First-principles data

## LaSe2Br2 (P-1)
r2SCAN+rVV10 shifted to the HSE06 gap results
refractive index at 589 nm in a direction 39° from the b axis: 2.32
principal refractive index at 589 nm (26° from a): 2.66
refractive index at 589 nm in a direction 66° from the b axis: 3.42